First-principles data

CuCo$_7$Nb$_3$Ti in R3m, -4.5% uniaxial deformation along [11-20]; r2SCAN meta-GGA (remark: doubtful: the average over energy may be far from the value at the Fermi level itself, and can even change the other way); density of states within about 0.4 eV of the Fermi level: 1.300 states/eV per atom